{"formula": "alpha-BaZrP2O8", "sg": "C2/m", "xc": "r2SCAN0", "calculated band gap [eV]": 7.34}